First-principles data

Q: What does r2SCAN meta-GGA give for Y2B5 (C2/c)?
A: The average net Bader charge per Y atom is 1.63 e and the average net Bader charge per B atom is -0.65 e.

Q: What does r2SCAN meta-GGA give for monoclinic Rb<sub>2</sub>EuGaSi<sub>4</sub>O<sub>12</sub> (C2/c)?
A: The average net Bader charge per Rb atom is 0.90 e, the average net Bader charge per Eu atom is 2.19 e, the average net Bader charge per Ga atom is 2.00 e, the average net Bader charge per Si atom is 3.33 e and the average net Bader charge per O atom is -1.61 e.